First-principles data

pre-reactive complex for the protonolysis reaction InCl₂F + HF → InClF₂ + HCl in the gas phase, singlet state / ωB97X-D3(BJ) / H-Cl distance (bond that the reaction forms) 2.46 Å / H-Cl Mayer bond order (bond that the reaction forms) 0.06
pre-reactive complex for the protonolysis reaction CoCl₂ + CH₃OH → Co(CH₃O)Cl + HCl in the gas phase, spin-3/2 state / ωB97X-D3(BJ) / H-Cl distance (bond that the reaction forms) 2.90 Å / H-Cl Mayer bond order (bond that the reaction forms) 0.03
pre-reactive complex for the protonolysis reaction Nb(CH₃)₃Cl₂ + N₂H₄ → Nb(NH₂NH)(CH₃)₃Cl + HCl in the gas phase, singlet state / ωB97X-D3(BJ) / H-Cl distance (bond that the reaction forms) 2.65 Å / H-Cl Mayer bond order (bond that the reaction forms) 0.02
the reactant complex of the gas-phase protolysis Mo(NH2)2Cl3 + NH3 → Mo(NH2)3Cl2 + HCl, doublet / ωB97X-D3(BJ) / H-Cl distance (bond that the reaction forms) 2.73 Å / H-Cl Mayer bond order (bond that the reaction forms) 0.00
transition state for protolytic elimination of HCl from ZrCl₄ + (CH₃)₂NNH₂ to form Zr(CH₃N(CH₃)NH)Cl₃ in the gas phase, reaction path with spin multiplicity 1 / ωB97X-D3(BJ) / H-Cl distance (forming bond) 1.35 Å / H-Cl Mayer bond order (forming bond) 0.80
prereaction adduct in the vapor-phase silylation ReCl₅ + SiHCl₃ → Re(SiCl₃)Cl₄ + HCl, triplet spin state / ωB97X-D3(BJ) / H-Cl distance (bond that the reaction forms) 3.06 Å / H-Cl Mayer bond order (bond that the reaction forms) 0.00
transition state for the gas-phase protolysis reaction CrO₂Cl₂ + CH₃OH → CrO₂(CH₃O)Cl + HCl, reaction path with spin multiplicity 1 / ωB97X-D3(BJ) / H-Cl distance (forming bond) 1.54 Å / H-Cl Mayer bond order (forming bond) 0.54
transition state for the gas-phase protolysis reaction WO₂Cl₂ + H₂O₂ → WO₂(OOH)Cl + HCl, reaction path with spin multiplicity 1 / ωB97X-D3(BJ) / H-Cl distance (forming bond) 1.48 Å / H-Cl Mayer bond order (forming bond) 0.60
reactant-complex minimum on the gas-phase potential energy surface for the protolysis RhCl(PF₃)₂ + HN(CH₃)₂ → Rh(N(CH₃)₂)(PF₃)₂ + HCl, singlet state / ωB97X-D3(BJ) / H-Cl distance (bond that the reaction forms) 2.40 Å / H-Cl Mayer bond order (bond that the reaction forms) 0.06
transition state for the gas-phase protolysis reaction SiCl₄ + HBr → SiBrCl₃ + HCl, reaction path with spin multiplicity 1 / ωB97X-D3(BJ) / H-Cl distance (forming bond) 1.41 Å / H-Cl Mayer bond order (forming bond) 0.65
pre-reactive complex for the protonolysis reaction Sc(OH)₂Cl + H₂O → Sc(OH)₃ + HCl in the gas phase, singlet state / ωB97X-D3(BJ) / H-Cl distance (bond that the reaction forms) 2.72 Å / H-Cl Mayer bond order (bond that the reaction forms) 0.03
pre-reactive complex for the protonolysis reaction MoO(CH₃O)Cl₃ + CH₃OH → MoO(CH₃O)₂Cl₂ + HCl in the gas phase, singlet state / ωB97X-D3(BJ) / H-Cl distance (bond that the reaction forms) 2.49 Å / H-Cl Mayer bond order (bond that the reaction forms) 0.03
the transition state of the gas-phase protolysis SiCl2I2 + HI → SiClI3 + HCl, singlet path / ωB97X-D3(BJ) / H-Cl distance (forming bond) 1.42 Å / H-Cl Mayer bond order (forming bond) 0.64
the reactant complex of the gas-phase protolysis MoCl3F2 + HF → MoCl2F3 + HCl, doublet / ωB97X-D3(BJ) / H-Cl distance (bond that the reaction forms) 2.42 Å / H-Cl Mayer bond order (bond that the reaction forms) 0.06
the transition state of the gas-phase protolysis RhCl(PF3)2 + (CH3)2NNH2 → Rh(CH3N(CH3)NH)(PF3)2 + HCl, singlet path / ωB97X-D3(BJ) / H-Cl distance (forming bond) 1.69 Å / H-Cl Mayer bond order (forming bond) 0.50